Simulation summary

Li2AsPSe4 (Cm) was studied in revPBE (remark: doubtful: it includes the strain energy of another functional's geometry), where its energy of mixing ΔE_mix (reference states: LiAsSe2 and LiPSe2, both in space group C2/m) equals -0.249 meV per atom.